GGA-PBEsol run on CsKAgBiBr6 in F-43m, +0.75% biaxial strain in the (110) plane finished: orientationally averaged effective hole mass (harmonic average) = 0.341 mₑ, energy difference ΔE with respect to the unstrained lattice = 0.386 meV per atom, half-trace of the in-plane stress tensor (compression negative) = 0.260 GPa
r²SCAN run on Ba2LaTaO6 in R-3 finished: orientationally averaged effective hole mass (harmonic average) = 1.528 mₑ
PBE+D3 run on Cs2SrZnBr6 in I4/m (remark: doubtful) finished: orientationally averaged effective hole mass (harmonic average) = 1.562 mₑ
GFN1-xTB (tight binding) run on willemite-II silicon nitride in I-43d, under uniaxial strain of +2.4% in the [001] direction, other dimensions fixed (remark: doubtful) finished: orientationally averaged effective hole mass (harmonic average) = 2.472 mₑ
GGA-PBEsol run on YSc3InN5 in Cm, +2% (010) biaxial strain finished: orientationally averaged effective hole mass (harmonic average) = 0.555 mₑ, energy difference ΔE with respect to the unstrained lattice = 11.82 meV per atom, half-trace of the in-plane stress tensor (compression negative) = 7.787 GPa
GGA-PBEsol run on SnGe6SeTe6 in Cm, +3% axial strain in the [100] direction finished: orientationally averaged effective hole mass (harmonic average) = 0.219 mₑ
GLLB-SC run on CuI (copper iodide) in P3m1, +2% (0001) biaxial strain finished: orientationally averaged effective hole mass (harmonic average) = 0.614 mₑ; vs lab value: unstrained CuI (γ, F-43m): hole mass 1.4 m_e
rSCAN run on LaPb2TaO6 in Fm-3m finished: orientationally averaged effective hole mass (harmonic average) = 0.551 mₑ
PW91 run on Li2ZrWO6 in R3, -4.5% biaxial strain in the (0001) plane finished: orientationally averaged effective hole mass (harmonic average) = 1.759 mₑ, energy difference ΔE with respect to the unstrained lattice = 31.90 meV per atom, half-trace of the in-plane stress tensor (compression negative) = -10.95 GPa
r2SCAN+rVV10 run on cubic AlLaO3 in Pm-3m (remark: doubtful) finished: orientationally averaged effective hole mass (harmonic average) = 0.902 mₑ
GGA-PBE run on AlNbO4 (aluminium niobate) in Cmmm finished: orientationally averaged effective hole mass (harmonic average) = 1.713 mₑ
r²SCAN run on GeSi3O8 in C2/m, +2% (100) biaxial strain finished: orientationally averaged effective hole mass (harmonic average) = 1.296 mₑ, energy difference ΔE with respect to the unstrained lattice = 11.72 meV per atom, half-trace of the in-plane stress tensor (compression negative) = 11.41 GPa
mBJ run on Ca2ZrTiO6 in P4/mmm (remark: doubtful) finished: orientationally averaged effective hole mass (harmonic average) = 1.732 mₑ
GGA-PBEsol run on BaFe2ZrO6 in R3 (remark: doubtful) finished: orientationally averaged effective hole mass (harmonic average) = 2.544 mₑ
revPBE+D3 run on Mg6S3Te2Se in P31m (remark: doubtful) finished: orientationally averaged effective hole mass (harmonic average) = 0.574 mₑ
PBEsol+D3(BJ) run on cubic KCdF3 in Pm-3m (remark: doubtful) finished: orientationally averaged effective hole mass (harmonic average) = 0.935 mₑ